Simulation summary

orthorhombic KNaTiS3 [Cmcm, #63] | r2SCAN+rVV10 | electrons per atom (filled shells, K 3p) 6.0 | band centre from the valence band top (filled shells, K 3p) -13.36 eV | electrons per atom (filled shells, Ti 3d) 2.6 | electrons per atom (filled shells, S 3p) 4.9 | band centre from the valence band top (filled shells, S 3p) -1.80 eV